{"compound": "ferroelectric orthorhombic (Pca2_1) Hf₀.₅Zr₀.₅O₂ with 3.12% uncompensated oxygen vacancies (per O site)", "system": "film orientation (111), biaxial strain +2%, one Hf₁₆Zr₁₆O₆₂ SQS, switching path: uniform, polar ↔ spacer layer swap", "method": "r2SCAN+rVV10", "remark": "this method missed its lab check; another path to the same state is lower; real films switch at far lower fields", "intrinsic coercive field from the maximum slope of the switching path, forward [MV/cm]": 15.1, "intrinsic switching field from the maximum slope of the energy path, backward [MV/cm]": 12.3}
{"compound": "Cu_Ru in Ru(101̄1) (site depth 4.4 Å)", "method": "rev-vdW-DF2", "remark": "this method missed its lab check on pure metals", "E_sub (Cu replacing Ru, solid Cu and Ru as references) [eV]": 0.89}
{"compound": "zb-ZnO with 8.33% of the cations replaced by Na and 4.17% of the O sites left vacant for charge compensation", "system": "zero pressure, one Zn₄₄Na₄O₄₆ SQS", "method": "DFT-LDA", "remark": "not checked against measurements", "a-axis lattice constant [angstrom]": 4.520}
{"compound": "Si-centred dangling bond with O₂Si back-bonds near the interface of SiO₂ grown on Si(110)", "system": "1.4 Å into the amorphous SiO2 from interface 1, total charge -1, reaction: Si-H → H in one of that atom's back bonds", "method": "HISS", "remark": "one path at one site in one model; the bonds that change differ from those named; the same calculation in HSE06 missed its lab check", "energy of the transition state relative to the neutral passivated site alone and an electron at the conduction edge of Si [eV]": 3.11}
{"compound": "interstitial H in amorphous In-Si oxide (In:Si = 14:1)", "system": "152-atom sample no. 6", "method": "HSE06 + transition-state theory with r2SCAN prefactors", "remark": "a learned potential made the glass; the activation energy is too high, to judge by measurements on In-Ga-Zn oxides", "common logarithm of the defect's diffusion coefficient in cm² s⁻¹, charge state +1, 100 °C": -18.8, "common logarithm of the defect's diffusion coefficient in cm² s⁻¹, charge state +1, 200 °C": -15.0, "common logarithm of the defect's diffusion coefficient in cm² s⁻¹, charge state +1, 300 °C": -12.7, "common logarithm of the defect's diffusion coefficient in cm² s⁻¹, charge state +1, 400 °C": -11.0}
{"compound": "rutile TiO2", "space_group": "P42/mnm", "system": "Hg on Ti's site, net spin 1 μB at charge -1 and 0 μB at charge -2", "method": "r2SCAN meta-GGA", "remark": "one charge is never the lowest (negative U); depends on the cell's size", "configuration-coordinate difference ΔQ between the q = -1 and q = -2 equilibrium geometries [amu^½ Å]": 1.93, "maximum ionic displacement between the -1 and -2 charge states [angstrom]": 0.15}
{"compound": "borosilicate glass (BSG) with 4 B atoms per 15 Si atoms (Si₃₀B₈O₇₂ cell)", "system": "one triplet O2 molecule", "method": "PBE0-D3(BJ) on r2SCAN+rVV10 geometries", "remark": "not checked against measurements; the glass is a bond-switching model; the search can miss sites where the gas takes an electron or reacts", "incorporation energy at the lowest-energy site (relative to the isolated gas species, negative if bound, median of 5 supercells) [eV]": -0.22}
{"compound": "(101)-oriented alpha-cristobalite SiO₂ with a silanol number of 4.9 OH/nm2 (all single silanols)", "system": "reaction O-Si(SiCl3)Cl2* + NH3 → O-SiCl2(NH2)* + SiHCl3 (co-reactant's ligand exchange; following O-H* + Si2Cl6 → O-Si(SiCl3)Cl2* + HCl; the grafted Si is bonded to one O of the surface; SiCl3 = trichlorosilyl), computational cell spanning 1.63 nm^2", "method": "r2SCAN+rVV10", "vacuum-referenced highest occupied level of the unreacted slab [eV]": -7.78, "pre-reaction slab LUMO (vs. vacuum) [eV]": -1.76, "change in outward dipole moment per cell from the initial surface to the transition state [e Å]": -0.09}
{"compound": "Ta5N6", "space_group": "P63/mcm", "system": "C trapped at a vacancy of N", "method": "RPBE on rescaled r2SCAN geometries", "remark": "not checked against measurements; the real crystal is probably full of vacancies, unlike this ideal one", "log₁₀ cv for 50% C trapping at 100 °C (cv in vacancies per host atom)": -68.9, "log₁₀ cv for 50% C trapping at 400 °C (cv in vacancies per host atom)": -38.3, "log₁₀ cv for 50% C trapping at 800 °C (cv in vacancies per host atom)": -24.2}
{"compound": "dissociation of adsorbed H₂ into 2 H adatoms on Rh(111) with NH preadsorbed at 7.9 nm⁻²", "system": "periodic surface cell of 1.01 square nanometres", "method": "r2SCAN+rVV10//rev-vdW-DF2", "remark": "the same calculation in rev-vdW-DF2 missed its lab check on clean surfaces' barriers; the layer rearranges into a higher form than its reference, and a lower one may exist; the slab's lower magnetic state isn't used", "activation energy from the adsorbed reactant [eV]": 0.16, "reverse activation barrier from the separately adsorbed products [eV]": 0.47, "transition-state energy referenced to the vapor-phase reactant [eV]": 0.04}
{"compound": "bare Ge(100), with buckled dimers (p(2×2))", "system": "reaction SiCl4 → SiCl3* + Cl* (dissociative adsorption), 1.28 nm² simulation cell", "method": "transition-state theory on rev-vdW-DF2//r2SCAN+rVV10", "remark": "r2SCAN+rVV10 missed its lab check on barriers", "log10 of the number of barrier crossings per second per free site from the gas at 1 Torr, 100 °C": 0.3, "log10 of the number of barrier crossings per second per free site from the gas at 1 Torr, 200 °C": 0.5, "log10 of the number of barrier crossings per second per free site from the gas at 1 Torr, 300 °C": 0.7, "log10 of the number of barrier crossings per second per free site from the gas at 1 Torr, 400 °C": 0.9, "log10 of the surface reaction rate constant in s⁻¹, starting from the adsorbed state, at 100 °C": 6.7, "log10 of the surface reaction rate constant in s⁻¹, starting from the adsorbed state, at 200 °C": 7.8}
{"compound": "reaction MoO2(acac)2* → MoO2(acac)* + acac* on Mo(321) precovered with 5.4 Al per nm²", "system": "1.67 nm² cell, acac: acetylacetonate", "method": "RPBE//rev-vdW-DF2", "remark": "the barrier may be too high, as the path starts above the reactants' lowest state", "activation energy from the adsorbed reactant [eV]": 0.71, "transition-state energy referenced to the vapor-phase reactant [eV]": -2.04}
{"compound": "clean GaAs(001)-β2(2×4)", "system": "reaction Si2H6(g) → SiH3* + SiH3* (dissociative adsorption; SiH3 goes to the Ga atom and SiH3 to the As atom) at a threefold atom at the trench's edge and the dimer atom that it bears (bare Ga and bare As), 2.55 nm² cell", "method": "HSE06-D3(BJ)//r2SCAN+rVV10", "remark": "r2SCAN+rVV10 missed its lab check on barriers", "forward reaction barrier from the adsorbed state [eV]": 1.47, "transition state energy with respect to the isolated reactants [eV]": 0.65, "reverse activation energy [eV]": 2.05, "overall reaction barrier, maximum energy rise from any state to a subsequent state [eV]": 1.47}
{"compound": "gaseous InMe2(NSi2H6)", "system": "name: (disilylamido)dimethylindium", "method": "binary-encounter-Bethe (BEB) theory on Hartree-Fock orbitals with an ωB97M-V threshold", "remark": "this method missed its lab check", "maximum of the total ionization cross section σ_ion(E) for electron collisions [Å²]": 19.9}
{"compound": "amorphous Ga-Zn-O with Ga:Zn = 1:5", "system": "Ga atom (bonded to 4 O; 3.32 Å from the defect) at an O vacancy holding one H (charge -1; as H on metal; the missing O was bonded to 2 Ga and 1 Zn; nearest metals Ga at 1.6 Å, Zn at 2.0 Å, Ga at 2.9 Å, Zn at 3.0 Å and Zn at 3.3 Å)", "method": "r2SCAN meta-GGA", "remark": "such values missed their lab check; a learned potential made the glass; metals trap two of the electrons, and in HSE06 such forms are almost never as stable as charge +1", "⁷¹Ga quadrupole coupling constant (C_Q) [MHz]": -18.9, "EFG tensor asymmetry": 0.73}
{"compound": "amorphous In-Ga-Zn oxide (In:Ga:Zn = 4:1:1)", "system": "O atom (bonded to 2 In, 1 Ga and 1 Zn at 1.89 to 2.35 Å), defect-free, quenched sample 5", "method": "r2SCAN with semicore states", "remark": "such values missed their lab check; a learned potential made the glass", "¹⁷O quadrupole coupling constant (C_Q) [MHz]": -1.31}
{"compound": "non-crystalline In–Ga–Zn oxide with [In]:[Ga]:[Zn] = 1:2:1", "system": "O atom (neighbours Ga at 1.85 Å (which has 4 O), Ga at 1.86 Å (5 O), Zn at 2.08 Å (4 O); 3.37 Å from the defect) at an O vacancy with one H 3.9 Å away (charge -1; as H on metal; the missing O was bonded to 1 In and 2 Ga; the metals nearest to the vacant site are In at 1.4 Å, Ga at 1.7 Å, Zn at 2.2 Å, Ga at 2.8 Å and Zn at 3.6 Å)", "method": "LAK ΔSCF on r2SCAN geometries", "remark": "not checked against measurements; a learned potential made the glass; metals trap two of the electrons, and in HSE06 such forms are almost never as stable as charge +1; without the cell's charged background, about 0.2 eV higher per unit of positive charge", "O 1s XPS binding energy shift vs. the mean over O atoms in the defect-free film [eV]": -0.09}
{"compound": "transition state for the gas-phase protolysis reaction SiH(CH₃)₃ + H₂ → SiH₂(CH₃)₂ + CH₄", "system": "reaction path with 2S+1 = 1", "method": "ωB97X-D3(BJ)", "Si···C separation in the bond undergoing cleavage [angstrom]": 2.19, "Mayer bond index of the breaking Si···C bond": 0.56, "r_H–H (bond being broken) [angstrom]": 1.13, "MBO of the breaking H–H bond": 0.34, "r(Si–H) for the bond being formed [angstrom]": 1.76, "Mayer bond order of the forming Si-H bond": 0.42}
{"compound": "reaction SiH₄* → SiH₃* + H* on Co/Si-terminated CoSi(100) precovered with 1.9 (Cp) per nm²", "system": "periodic surface cell of 1.56 square nanometres", "method": "harmonic transition-state theory on rev-vdW-DF2", "remark": "this method missed its lab check on clean surfaces' barriers", "log10 of the rate constant of the forward reaction in s⁻¹ at 200 °C": 12.3, "log10 of the rate constant of the forward reaction in s⁻¹ at 300 °C": 12.6, "log10 of the rate constant of the forward reaction in s⁻¹ at 400 °C": 12.7, "log10 kb (s⁻¹ per site, unit coverages) at 300 °C": 9.4, "log10 of the probability of reaction per impinging gas molecule at 300 °C, provided the layer does not block it": 0.0}
{"compound": "tetragonal TiSrO₃", "system": "Mg on the Ti site adjacent to a H interstitial defect (Mg_Ti–Hᵢ), charge 0, spin 1/2, about C1 symmetry, nucleus: H with 1 O at 0.97 Å, 1 Mg at 2.00 Å and 2 Sr at 2.43 to 2.44 Å, part of the defect, 2.69 Å from the atom with the most spin", "method": "HSE06 hybrid DFT", "remark": "this charge is never the stable one; some of the distortion may be the host's own", "isotropic ¹H HFCC a_iso [MHz]": 0.18, "¹H anisotropic hyperfine constant b (A∥ = a + 2b) [MHz]": 2.86, "Voronoi atomic spin population ρ [electrons]": -0.001}
{"compound": "non-crystalline In–Ga–Zn oxide with [In]:[Ga]:[Zn] = 2:3:1", "system": "Ga atom (bonded to 5 O; 3.55 Å from the defect) at an O vacancy holding one H (charge -1; as H on metal; the missing O was bonded to 2 In and 2 Ga; nearest metals In at 1.6 Å, In at 2.1 Å, Ga at 2.2 Å, Ga at 2.3 Å and Zn at 3.4 Å)", "method": "r2SCAN meta-GGA", "remark": "not checked against measurements; a learned potential made the glass; metals trap two of the electrons, and in HSE06 such forms are almost never as stable as charge +1; without the cell's charged background, about 0.2 eV higher per unit of positive charge; with the core hole its sign may differ", "Ga 1s XPS binding energy shift (initial-state approximation) referenced to the mean of all Ga sites in the defect-free film [eV]": 0.10, "defect-induced initial-state shift in the Ga 1s binding energy of the same atom [eV]": 0.01}
{"compound": "bare Si(100), with buckled dimers (p(2×2))", "system": "reaction SiH(NMe2)3 → SiH(NMe2)2* + NMe2* (dissociative adsorption), 1.18 nm² cell", "method": "RPBE//r2SCAN+rVV10", "remark": "not checked against measurements", "E(pre-reaction complex) − E(surface) − E(gas-phase reactant) [eV]": 0.00, "E_product − E_separated reactants at the lowest-energy site found [eV]": -1.29}
{"compound": "pristine α-Al₂O₃(0001)", "system": "surface Al atom (bonded to 5 O; 1.5 Å below the adsorbate-free surface's top heavy atom) beside the adsorbed product of the step BCl3 → BCl2* + Cl*, at a coverage of 0.73/nm²", "method": "HSE06 ΔSCF on r2SCAN+rVV10 geometries", "remark": "its lab check passed, but had no case like this; the product may have lower forms", "binding energy offset of the aluminum 2p3/2 photoemission peak from the substrate's own peak [eV]": 0.14}
{"compound": "amorphous In-Zn-O with In:Zn = 2:1", "system": "O atom (bonded to 4 In; 3.80 Å from the defect) at an O vacancy holding one H (charge -1; as H on metal; the missing O was bonded to 2 In and 2 Zn; nearest metals Zn at 1.8 Å, In at 1.8 Å, Zn at 2.3 Å, In at 2.3 Å and Zn at 3.3 Å)", "method": "r2SCAN meta-GGA", "remark": "not checked against measurements; a learned potential made the glass; the structure isn't a minimum in HSE06; it may ionize in a larger cell; metals trap two of the electrons, and in HSE06 such forms are almost never as stable as charge +1; without the cell's charged background, about 0.2 eV higher per unit of positive charge; with the core hole its sign may differ", "O 1s XPS binding energy shift (initial-state approximation) referenced to the mean of all O sites in the defect-free film [eV]": 0.20, "defect-induced initial-state shift in the O 1s binding energy of the same atom [eV]": -0.16}
{"compound": "MgO", "space_group": "Fm-3m", "system": "Li on Mg's site next to N on O's site, charge +3, spin 1/2, about Cs symmetry, nucleus: Mg with 6 O at 2.03 to 2.42 Å, 3.23 Å from the atom with the most spin, mean of 2 alike", "method": "PBEsol on HSE06 geometries", "e²qQ/h for ²⁵Mg [MHz]": 7.67, "Voronoi atomic spin population ρ [electrons]": 0.002}
{"compound": "α-MoO3", "space_group": "Pnma", "system": "interstitial Cu", "method": "DD-RSH-CAM", "shortest Cu–O separation, defect charge +3 [angstrom]": 1.91, "shortest Cu–O separation, defect charge +2 [angstrom]": 1.89, "shortest Cu–O separation, defect charge 0 [angstrom]": 1.90, "shortest Cu–O separation, defect charge -1 [angstrom]": 1.90}
{"compound": "reaction Ni(CH2CHCH2)(Cp)* → Ni(Cp)* + CH2CHCH2* on Ni-terminated δ-Ni2Si(100) (axes b < a < c) precovered with 3.8 Cl per nm²", "system": "periodic surface cell of 1.05 square nanometres", "method": "optB88-vdW//rev-vdW-DF2", "remark": "the same calculation in rev-vdW-DF2 missed its lab check on clean surfaces' barriers; the layer rearranges into a higher form than its reference, and a lower one may exist; the barrier may be too high, as the path starts above the reactants' lowest state", "activation energy from the adsorbed reactant [eV]": 0.41}
{"compound": "O interstitial near the interfaces of ZrO₂ on SiO₂ on Si(001)", "system": "0.9 Å inside amorphous SiO₂ from interface 1 between SiO₂ and the upper (001) surface of Si, coordinated by 2 Si (q = +1) or 2 Si (q = -2)", "method": "HSE06 hybrid DFT", "remark": "one site in one model; one charge is only metastable; its rebonding leaves an atom further out short of a bond; the defect moves or rebonds away from this site; not converged with the cell's size; its depth differs with its charge; this method missed its lab check; includes rebonding", "configuration-coordinate difference ΔQ between the -1 and -2 charge states [amu^½ Å]": 23.0}
{"compound": "near-interfacial oxygen vacancy in the HfO₂/GaN(0001) system", "system": "0.8 Å inside the a-HfO₂ layer, measured from interface 1 with the Ga-face (0001) of GaN, site bonded to 1 Ga atoms and 2 Hf atoms", "method": "r2SCAN meta-GGA", "remark": "one site in one model; shallow levels aren't counted; includes a wider rearrangement of the stack; a lower structure may be missing", "stable charge state q at EF = EV (GaN) [e]": 2, "stable defect charge state at EF = EC of GaN [e]": 0.00}
{"compound": "F_O in amorphous In-Ga oxide (In:Ga = 1:5)", "system": "O site, d(Ga–O) = 1.84, 1.90, 1.98 Å in the defect-free cell", "method": "HSE06 hybrid DFT", "remark": "a learned potential made the glass; not checked against measurements; one site in one model; one of its charges may have a lower form; in a larger cell the conduction band may take its electrons", "charge-state transition level (+/-) under the CBM [eV]": -0.79}
{"compound": "H₂O(ads) → OH(ads) + H(ads) on Si-terminated PtSi(011), axes b < a < c, at an O precoverage of 7.6 nm⁻²", "system": "periodic surface cell of 1.58 square nanometres", "method": "r2SCAN+rVV10//rev-vdW-DF2", "remark": "the same calculation in rev-vdW-DF2 missed its lab check on clean surfaces' barriers; the layer has a lower arrangement that the search missed; the surface itself rearranges; counts from the reactant's rearranged layer; may include a further rebuilding of the surface; any barrier to entering the layer is left out", "transition-state energy referenced to the vapor-phase reactant [eV]": -0.36}
{"compound": "β-Si₃N₄", "system": "Ge on the Si site adjacent to Si on the N site (Ge_Si–Si_N), charge +2, spin 1/2, on the N site with 3 Si at a mean 1.74 Å, about Cs symmetry, nucleus: Ge with 5 N at 2.50 to 2.87 Å and 3 Si at 2.50 to 2.83 Å, part of the defect and with the most spin", "method": "PBEsol on HSE06 geometries", "remark": "the isotropic part lacks core polarization", "isotropic ⁷³Ge hyperfine constant [MHz]": 11.5, "anisotropic ⁷³Ge hyperfine coupling constant b (A∥ = a + 2b) [MHz]": -19.3}